Calculated properties

When a neutral S vacancy in Pt2SSe3 [P3m1] (24-atom cell) is calculated with optB88-vdW, the density of electronic states g(E) within roughly 0.4 eV on either side of the Fermi level is 0.293 states/eV per atom.

We ran r²SCAN+SOC on the Zn$_\text{Ga}$ defect (12-fold site) in Ca-Pt-Ga compound CaPtGa$_5$ [P4/mmm, #123] (1 out of 20) and found that its density of electronic states g(E) within roughly 0.4 eV on either side of the Fermi level is 0.284 states/eV per atom.

We ran MS-PBEl on the neutral V$_\text{Pt}$ defect in Pt-Pd-Bi compound Pt$_2$Pd$_8$Bi [P-1, #2] (33-atom host supercell, chemical potentials taken from the elemental phases) (remark: doubtful: it includes the strain energy of another functional's geometry) and found that its defect formation enthalpy ΔH$_f$ is 1.47 eV.

We ran TASK on a (110) slab of Ta-W-Mn compound Ta$_2$WMn [P4/mmm, #123] (t$_{film}$ = 6.6 Å) and found that its density of electronic states g(E) within roughly 0.2 eV on either side of the Fermi level is 0.694 states/eV per atom, its spin polarisation in the vicinity of the Fermi level is -33.11 % and its max. atomic spin moment m$_s$ is 3.412 μB.

When the neutral V$_\text{Si}$ defect in inverse Heusler CoFe$_2$Si (32-atom host supercell, chemical potentials taken from the elemental phases) is calculated with r²SCAN+rVV10 (remark: doubtful: it includes the strain energy of another functional's geometry), the defect formation enthalpy ΔH$_f$ is 3.79 eV.

We ran r2SCAN on the Ca-Pt-Ga compound CaPt$_4$Ga$_6$ [P-6m2, #187] and found that its a-axis lattice constant is 7.419 Å and its lattice constant c is 3.926 Å.

We ran HSE12s on yuanjiangite (SnAu) and found that its density of electronic states g(E) within roughly 0.4 eV on either side of the Fermi level is 0.290 states/eV per atom.

We ran r2SCAN on Sb substituting for Ge in FeGe2 [I4/mcm] (1 in 16) and found that its density of electronic states g(E) within roughly 0.4 eV on either side of the Fermi level is 0.413 states/eV per atom, its spin polarisation in the vicinity of the Fermi level is -5.75 %, its total magnetization of the cell is 14.13 μB and its max. atomic spin moment m$_s$ is 2.083 μB.

We ran PBEsol+DMFT on a (010) slab of Mn-Fe-Co-Ni compound MnFe$_2$Co$_8$Ni [Cmm2, #35] (t$_{film}$ = 5.2 Å) and found that its largest persistent d-electron local moment in the paramagnet is 2.854 μB and its maximum instantaneous local moment of a d shell is 3.229 μB.

When the Hg$_\text{In}$ defect in Hf-Co-Pt-In compound HfCoPtIn [R3m, #160] (1 out of 8) is calculated with optPBE-vdW (remark: doubtful: it includes the strain energy of another functional's geometry), the energy of substitution is 0.86 eV.

We ran r2SCAN on the (100) surface of WCo2Ni [I4/mmm] (9.0 Å film) and found that its mean nearest-neighbour (NN) spacing is 2.453 Å, its film thickness (nucleus to nucleus) is 7.174 Å and its minimum interatomic distance is 2.406 Å.

We ran HISS on the neutral Vac$_\text{C}$ defect in V$_3$C$_2$ (vanadium carbide) [R-3c, #167] (40-atom supercell) and found that its density of electronic states g(E) within roughly 0.4 eV on either side of the Fermi level is 0.341 states/eV per atom.

We ran PBEsol on the Bi$_\text{Ni}$ defect in delta-Ni$_2$Al$_3$ (1 out of 12) and found that its density of electronic states g(E) within roughly 0.4 eV on either side of the Fermi level is 0.239 states/eV per atom.

When the Ta-W-Ru compound Ta$_5$WRu$_4$ [P4/mmm, #123] is calculated with HSE06 (remark: doubtful: it includes the strain energy of another functional's geometry), the enthalpy of formation is -0.42 eV atom⁻¹.

When the neutral Zn$_\text{Cd}$ defect (site 2 of 2) in MgCd$_2$Zn$_4$S$_7$ (magnesium cadmium zinc sulfide) [Cm, #8] (28-atom host supercell, chemical potentials taken from the elemental phases) is calculated with r²SCAN+D3(BJ), the defect formation enthalpy ΔH$_f$ is -0.31 eV.

We ran HSE06 on a (110) slab of Sr-Ca-Au compound SrCa$_2$Au$_3$ [P4/mmm, #123] (t$_{film}$ = 10.3 Å) (remark: doubtful: it includes the strain energy of another functional's geometry) and found that its surface formation energy is 0.56 J m⁻².

We ran r2SCAN on the (10-10) surface of PtAgBi2 [P-3m1] (3.8 Å film) and found that its mean nearest-neighbour (NN) spacing is 2.779 Å, its film thickness (nucleus to nucleus) is 2.127 Å and its minimum interatomic distance is 2.753 Å.

When a (11-20) slab of Sr$_2$CuSi (strontium copper silicide) [R3m, #160] (t$_{film}$ = 10.4 Å) is calculated with HSE06, the calculated bandgap energy is 0.00 eV.

We ran HSE06 on a (010) slab of PdTl$_2$ClBr$_3$ [Amm2, #38] (t$_{film}$ = 15.2 Å) and found that its ionisation energy is 5.79 eV.

We ran SevenNet-l3i5 (machine-learned potential) on Zn substituting for Si (site 2 of 3) in Mg9Si5 [P63/m] (1 in 10) and found that its energy of substitution is 0.05 eV.

We ran WC on tetragonal YC2 [I4/mmm] and found that its density of electronic states g(E) within roughly 0.4 eV on either side of the Fermi level is 0.257 states/eV per atom.

When a (100) slab of Rh-Co-Ni compound Rh$_4$CoNi$_5$ [C2/m, #12] (t$_{film}$ = 19.1 Å) is calculated with r²SCAN+rVV10, the electron work function is 4.58 eV.

We ran HSE06 on the neutral Ir$_\text{Ga}$ defect in Sr$_2$Ir$_2$GaSi (strontium iridium gallium silicide) [P4mm, #99] (24-atom supercell) and found that its density of electronic states g(E) within roughly 0.4 eV on either side of the Fermi level is 0.291 states/eV per atom.

When Bi$_2$S$_3$ (bismuth sulfide) [P31c, #159] is calculated with r2SCAN (remark: doubtful: it includes the strain energy of another functional's geometry), the enthalpy of formation is -0.33 eV atom⁻¹. When Bi2S3 (D5_8 type, Pnma) is measured, the formation enthalpy is -149 kJ/mol (298 K).

We ran r2SCAN on a (110) slab of Mn$_2$FeAs (manganese iron arsenide) [F-43m, #216] (t$_{film}$ = 8.0 Å) and found that its density of electronic states g(E) within roughly 0.2 eV on either side of the Fermi level is 0.850 states/eV per atom, its spin polarisation in the vicinity of the Fermi level is -21.30 % and its max. atomic spin moment m$_s$ is 3.518 μB.

When the Zn$_\text{Al}$ defect (site 1 of 2) in YScAlN$_3$ (yttrium scandium aluminum nitride) [P3m1, #156] (1 out of 8) is calculated with LDA (remark: doubtful), the total magnetization of the cell is 0.000 μB and the max. atomic spin moment m$_s$ is 0.000 μB.

When a (11-20) slab of AlNb$_4$C$_2$As [P-6m2, #187] (t$_{film}$ = 8.0 Å) is calculated with HSE12s, the density of electronic states g(E) within roughly 0.2 eV on either side of the Fermi level is 0.507 states/eV per atom.

We ran r2SCAN on the neutral N$_\text{i}$ defect in V-Pt-Pd compound VPt$_2$Pd [P4/mmm, #123] (32-atom supercell) and found that its largest displacement magnitude among host-lattice atoms is 0.157 Å.

When a neutral Zr vacancy in Zr2TiNi4Sb4 [I-42m] (33-atom cell, from the pure elements) is calculated with SevenNet-l3i5 (machine-learned potential), the defect formation enthalpy ΔH$_f$ is 2.66 eV.

When the Re-Al compound ReAl$_{12}$ [Im-3, #204] is calculated with HSE06, the density of electronic states g(E) within roughly 0.4 eV on either side of the Fermi level is 0.195 states/eV per atom.

When the Bi$_\text{In}$ defect in MnCo$_2$InN (manganese cobalt indium nitride) [P2/m, #10] (1 out of 6) is calculated with PBEsol (remark: not the ground state), the energy of substitution is 1.45 eV.

We ran SOGGA on the Ta-Mo-Ru-Co compound Ta$_4$Mo$_2$RuCo [R-3m, #166] and found that its density of electronic states g(E) within roughly 0.4 eV on either side of the Fermi level is 0.513 states/eV per atom, its spin polarisation in the vicinity of the Fermi level is 26.03 % and its max. atomic spin moment m$_s$ is 1.096 μB.